We ran HSE06-D3(BJ)//r2SCAN+rVV10 on the reaction O-H* + Si2H6 → O-SiH2(SiH3)* + H2 on amorphous Al2O3 with 7.2 OH/nm² (slab cell with a surface area of 1.11 nm²) (remark: r2SCAN+rVV10 missed its lab check on barriers; includes a surface proton's move; one patch of a glass that a learned potential made; the slab has a lower form) and found that its activation energy from the adsorbed state is 1.14 eV.
When the etch step (*O)2Si(CH3)2 + HF(g) + NH3(g) → (*O)2SiF(CH3) + CH4(g) + NH3(g) (HF replacing CH3, with NH3 as the proton's relay) on amorphous SiO2 functionalized with Si-CH3 at 4.1 groups per nm² (at the silicon atom that originally has 1.64 and 1.65 Å Si-O bonds and 1.84 and 1.85 Å Si-C bonds, losing the 1.84 Å bond, 1.45 nm² per cell) is calculated with transition-state theory on rev-vdW-DF2//r2SCAN+rVV10 (remark: r2SCAN+rVV10 missed its lab check on barriers; a higher saddle may lie on the way; may include the release of crowding strain; one patch of a glass that a learned potential made; one site of one small amorphous model), the log10 of the rate constant in s⁻¹ for reaction from the adsorbed state at 25 °C is -11.7, the log10 of the rate constant in s⁻¹ for reaction from the adsorbed state at 250 °C is -2.0 and the log10 of the rate constant in s⁻¹ for reaction from the adsorbed state at 600 °C is 3.1.
When gaseous MoF2(NH2) (name: amidodifluoromolybdenum) is calculated with ωB97M-V//ωB97X-D3(BJ) (remark: the doublet is spin-contaminated, so the true gap may differ much), the relative electronic energy of the doublet state (quartet = 0) is 0.53 eV.
We ran transition-state theory on ωB97M-V//r2SCAN+rVV10 on Hf(NO3)4 adsorbed on amorphous HfO2 with 6.7 OH/nm² (slab cell with a surface area of 1.19 nm²) (remark: not checked against measurements; a lower, reacted state exists; one patch of a glass that a learned potential made) and found that its Arrhenius Ea for molecular desorption at 250 °C is 2.46 eV, its 150 °C rate constant for desorption as the intact molecule, as log10(k/s⁻¹) is -8.7, its 250 °C rate constant for desorption as the intact molecule, as log10(k/s⁻¹) is -3.1, its 350 °C rate constant for desorption as the intact molecule, as log10(k/s⁻¹) is 0.7 and its 450 °C rate constant for desorption as the intact molecule, as log10(k/s⁻¹) is 3.5.
When the gas-phase reaction Hf(CH3)2Cp2 + SiH3NHSiH3 → Hf(N(SiH3)2)(CH3)2Cp + CpH (second reactant: a molecular model of an imide bridge; surface modeled: silicon nitride) is calculated with r2SCAN-D4//ωB97X-D3(BJ) (remark: not checked against measurements), the enthalpy of reaction at 298 K is 57.8 kJ/mol.
When a nitrogen–fluorine defect pair (NO–FO) in m-ZrO2 (charge 0, on the O site with 3 Zr at 2.05 to 2.16 Å and the O site with 4 Zr at 2.15 to 2.27 Å, atom: F with 3 Zr at 2.13 to 2.32 Å, 1 N at 2.55 Å and 3 O at 2.55 to 2.74 Å, part of the defect) is calculated with HSE06 ΔSCF on r2SCAN geometries (remark: such values missed their lab check, which had only other elements), the F 1s binding energy minus that of fluorine substituting for oxygen in charge state +1 is -0.41 eV.
When the gas-phase reaction GaF(OH)2 → GaF(OH) + OH is calculated with ωB97M(2)//PBE0-D3(BJ) (remark: not checked against measurements), the BDE at 298 K is 423.2 kJ/mol.
We ran r2SCAN on r2SCAN+rVV10 geometries on an N atom (in C6H18HfN3; bonded to 2 C and Hf; one of 2 alike) of the adsorbed product of the step O-H* + Hf(NMe2)4 → O-Hf(NMe2)3* + HNMe2 on OH-terminated β-Ga2O3(010) with 5.8 terminal and 5.8 bridging hydroxyls per nm² (adsorbed at a surface density of 0.73 × 10¹⁴ per cm²) (remark: the product may have lower forms) and found that its Bader effective charge of nitrogen in the ground state is -1.28 e, its Q_Bader of N (final state, incl. core-hole charge) is -1.20 e, its adsorbate's uptake of Bader electrons in response to core ionisation (overstates the charge transfer) is 0.17 and its full span of initial-state N 1s XPS shifts within the set of like atoms (highest − lowest) is 0.24 eV.
We ran RPBE//rev-vdW-DF2 on SiF4 adsorbed on Si-terminated ZrSi2(021) (axes c < a < b) (remark: the same calculation in rev-vdW-DF2 missed its lab check) and found that its energy of adsorption (negative = exothermic) is 0.08 eV and its energy of formation from HF(g), SiH4(g) and H2(g) is -4.55 eV.
When splitting of CHCCC* into co-products CHC* and C2* on the (0001) face of ruthenium is calculated with optB88-vdW//rev-vdW-DF2 (remark: not checked against measurements), the ΔEr (each adsorbed species calculated separately) is -0.15 eV.
We ran RPBE on Cu self-diffusion along the Σ13 (431)[-111] symmetric tilt grain boundary in fcc Cu (remark: the same calculation in r2SCAN missed its lab check) and found that its activation energy Q for diffusion parallel to [-111], incl. any defect formation is 0.96 eV, its activation energy Q for diffusion parallel to [2-57], incl. any defect formation is 0.96 eV and its activation energy in the easiest direction minus the bulk value is -0.73 eV.
We ran r2SCAN-D4//ωB97X-D3(BJ) on the gas-phase dissociative electron attachment e⁻ + PGMEA → CH3OCH2CH(CH3)OCO + CH3⁻ (parent molecule: 1-methoxy-2-propyl acetate) (remark: not checked against measurements) and found that its thermodynamic threshold energy at 0 K is 3.82 eV.
We ran transition-state theory on HSE06-D3(BJ)//r2SCAN+rVV10 on the reaction H2O(g) → OH* + H* (dissociative adsorption) at the two atoms of the upper terrace's last dimer (bare Si and bare Si) on clean 2×1-reconstructed Si(001) surface containing rebonded SB steps (lateral cell area of 4.73 nm²) (remark: r2SCAN+rVV10 missed its lab check on barriers; the steps were kept buckled, though a level form with spins is lower in some methods) and found that its log10 of the rate constant in s⁻¹ from the adsorbed state at 1000 °C is 11.1.
When the gas-phase dissociation PH2(OSiMe3)⁻ → PH2 + OSiMe3⁻ is calculated with ωB97M-V//ωB97X-D3(BJ) (remark: not checked against measurements; the ion is at best metastable), the dissociation energy (T = 0 K) is 0.52 eV.
We ran harmonic transition-state theory on optB88-vdW//rev-vdW-DF2 on the reaction SiClF2* → SiClF* + F* on Ni/Si-terminated NiSi(010) (axes b < a < c) (remark: the same calculation in rev-vdW-DF2 missed its lab check on barriers) and found that its base-10 logarithm of the forward reaction rate constant in s⁻¹ at 200 °C is 8.3, its base-10 logarithm of the forward reaction rate constant in s⁻¹ at 300 °C is 9.1, its base-10 logarithm of the forward reaction rate constant in s⁻¹ at 400 °C is 9.7 and its log10 of the reverse rate coefficient in s⁻¹ per surface site at 300 °C, for unit coverages of the reacting species is 5.3.
When the gas-phase dissociation CuCp(CNMe) → Cu(CNMe) + Cp (CNMe: methyl isocyanide) is calculated with B2GP-PLYP-D3(BJ)//ωB97X-D3(BJ) (remark: not checked against measurements), the ΔE_diss(0 K) is 3.95 eV.
We ran DFT (r2SCAN) on an O atom (bonded to 2 Ga and 2 Zn; 3.04 Å from the defect) at interstitial H (charge +1; as a hydroxyl; nearest metals Zn at 2.5 Å, Zn at 2.6 Å, In at 2.7 Å, Zn at 2.9 Å and Zn at 3.0 Å) in amorphous InGaZnO4 generated with a cooling rate of 3 K/ps (remark: not checked against measurements; a learned potential made the glass; without the cell's charged background, about 0.2 eV higher per unit of positive charge; with the core hole its sign may differ) and found that its ΔEB(O 1s, initial state) with respect to the pristine-film O average is 0.11 eV and its initial-state oxygen 1s core-electron binding energy minus that of the same atom without the defect is 0.07 eV.
When the gas-phase ion-pair formation e⁻ + ZrH2F2 → ZrHF2⁺ + H⁻ + e⁻ is calculated with ωB97M-V//ωB97X-D3(BJ) (remark: not checked against measurements), the thermodynamic threshold energy at 0 K is 10.08 eV.
When H abstraction from NH3* by Me-amd* yielding NH2* and HMe-amd* on the (111) surface of iridium (HMe-amd: N,N'-dimethylacetamidine, Me-amd: N,N'-dimethylacetamidinate) is calculated with rev-vdW-DF2, the N-H bond length in the transition state (breaking bond) is 1.40 angstrom, the r(N···H) of the newly forming bond in the transition structure is 1.24 angstrom, the TS imaginary mode frequency with a frozen slab (absolute value) is 1014 cm-1, the Q_ads^TS (Bader, net) is -0.44 e and the ΔZPE‡ (forward) is -0.15 eV.
We ran detailed balance with unit sticking on RPBE//rev-vdW-DF2 on ZnCl2* on Ni(111) (remark: the same calculation in rev-vdW-DF2 missed its lab check on binding energies; some starts fell apart, so it may be short-lived) and found that its lg(k_des/s⁻¹) at T = 200 °C is 10.1, its lg(k_des/s⁻¹) at T = 300 °C is 11.0 and its lg(k_des/s⁻¹) at T = 400 °C is 11.6.
We ran ωB97M-V//ωB97X-D3(BJ) on the gas-phase dissociation W(CO)5(NCMe)⁻ (in loosely held pieces) → W(CO)5⁻ + MeCN (NCMe: acetonitrile) (remark: not checked against measurements) and found that its dissociation energy (T = 0 K) is 0.35 eV.
When an Al atom (bonded to 3 N at 1.86 Å; 2.0 Å from the defect's centre; 6.0 Å into the Al0.25Ga0.75N from the interface at the Ga face (0001) of Al0.25Ga0.75N) at an N vacancy (charge +1; 6.1 Å into the Al0.25Ga0.75N from the interface at the N face (000-1) of Al0.25Ga0.75N) in a stack of Al2O3 on (0001)-oriented Al0.25Ga0.75N is calculated with PBEsol ΔSCF on HSE06 geometries (remark: atoms' shifts narrowly missed their lab check; one small model of the interface; the glass has partly ordered; the frozen core made Al's shifts 12% off in test molecules), the Al 2p core-level shift relative to the same atom in the defect-free structure is 0.77 eV, the initial-state Al 2p binding energy shift relative to the same atom in the defect-free structure is 1.11 eV and the final-state contribution to the Al 2p core-level shift relative to the same atom without the defect is -0.34 eV.
When θ-CuAl2 (DFT-r2SCAN optimised crystal structure) is calculated with r2SCAN + Boltzmann transport with a constant relaxation time (remark: this method missed its lab check on Hall coefficients for a constant mean free path; a component's sign depends on the scattering that is assumed), the normal Hall coefficient at 295 K (low field along a, negative for n-type conduction) is 0.706 ×10⁻¹⁰ m³/C, the ordinary weak-field Hall coefficient at 295 K with the field along the c axis (negative for electron-like carriers) is -0.070 ×10⁻¹⁰ m³/C and the orientationally averaged weak-field ordinary Hall coefficient at 295 K is 0.447 ×10⁻¹⁰ m³/C.
We ran r2SCAN-D4/SMD//B3LYP-D4 on the aqueous HCl + Hf(OH)3(OAl(OH)2(H2O)) reaction that gives Al(OH)3(H2O) + HfCl(OH)3 (in pure water, 1 M undissociated molecules, continuum solvation only) (remark: checked against only a few measurements) and found that its free energy of reaction ΔGr (T = 25 °C) is -27.3 kJ/mol.
When CF4 on clean Mo(110) (not dissociated, surface concentration 0.89E14 cm-2) is calculated with vdW-DF2 (remark: the same calculation in r2SCAN+rVV10 missed its lab check), the adsorption energy, defined as E(adsorbate/surface) − E(surface) − E(free adsorbate) is -0.16 eV.
We ran HSE06 on r2SCAN geometries on an O atom (bonded to 4 In; 3.11 Å from the defect) at an O vacancy holding one H (charge +1; as H on metal; the missing O was bonded to 4 In; nearest metals In at 2.0 Å, In at 2.2 Å, In at 2.8 Å, In at 3.0 Å and In at 3.6 Å) in amorphous indium-zinc oxide (5:1 In:Zn) (remark: such values missed their lab check; a learned potential made the glass) and found that its ¹⁷O C_Q is 2.48 MHz.
When acac transfer from adsorbed Al(acac)I2 to the Al/Ni-terminated NiAl(110) surface to leave adsorbed AlI2 (acac: acetylacetonate) is calculated with harmonic transition-state theory on r2SCAN+rVV10//rev-vdW-DF2 (remark: the same calculation in rev-vdW-DF2 missed its lab check on barriers; the path may rise further; only an estimate, as no saddle converged; further bonds break past the saddle), the base-10 logarithm of the forward reaction rate constant in s⁻¹ at 200 °C is 6.6, the base-10 logarithm of the forward reaction rate constant in s⁻¹ at 300 °C is 7.7, the base-10 logarithm of the forward reaction rate constant in s⁻¹ at 400 °C is 8.5, the log10 of the reverse rate coefficient in s⁻¹ per surface site at 300 °C, for unit coverages of the reacting species is 8.4 and the log10 of the probability of reaction per surface impingement from the gas at 300 °C is -1.2.
We ran B2GP-PLYP-D3(BJ)//ωB97X-D3(BJ) on the gas-phase dissociative ionization e⁻ + MoO2Cl(OEt) → MoOCl(OEt) + O⁺ + 2 e⁻ (remark: not checked against measurements) and found that its thermodynamic threshold energy at 0 K is 20.29 eV.
When Cs2AgAuCl6 (Fm-3m) (r2SCAN structure) is calculated with r2SCAN + spin-orbit coupling + Boltzmann transport with a constant relaxation time (remark: the same calculation in r2SCAN missed its lab check on Hall coefficients for a constant mean free path; without dispersion, so weakly bound layers or chains may lie too far apart; the mean Hall coefficient's sign depends on the scattering that is assumed), the ordinary RH (295 K, B → 0) is 5.51 ×10⁻¹⁰ m³/C.
We ran scalar-relativistic r2SCAN on a pair of neutral P and Cu atoms in vacuum (lowest-lying state found, unrestricted orbitals) and found that its ⟨S²⟩ at 0.5 Å is 0.00, its ⟨S²⟩ at 0.6 Å is 0.55, its ⟨S²⟩ at 0.7 Å is 0.00, its ⟨S²⟩ at 0.8 Å is 2.01, its ⟨S²⟩ at 0.9 Å is 2.01 and its ⟨S²⟩ at 1 Å is 2.01.
When a short-circuited W(110)/Hf0.5Zr0.5O2(001)/W(110) capacitor with a polar Pca2_1 film (8 cation planes thick, ordered alloy, bcc W strained to fit the film, abrupt single-domain model, polarization counted from cubic fluorite, with 1/2 O removed and 1/2 N added for each outermost cation at its top interface, polarized away from the top interface, planes counted from the interface that the polarization points away from) is calculated with r2SCAN+rVV10 (remark: not checked against measurements), the plane-resolved DOS at E = EF in cation plane no. 1 is 0.095 per eV per cation, the plane-resolved DOS at E = EF in cation plane no. 2 is 0.0045 per eV per cation, the plane-resolved DOS at E = EF in cation plane no. 3 is 0.00025 per eV per cation, the plane-resolved DOS at E = EF in cation plane no. 4 is 2.2e-05 per eV per cation, the plane-resolved DOS at E = EF in cation plane no. 5 is 4.9e-05 per eV per cation and the plane-resolved DOS at E = EF in cation plane no. 6 is 0.00058 per eV per cation.
When N4 Si3 (#176) (β-Si3N4 type, pure shear stress on the (11-20) plane in the [0001] direction) is calculated with RPBE (remark: the same calculation in r2SCAN missed its lab check), the τ_ideal (true shear stress, first peak) is 21.1 GPa.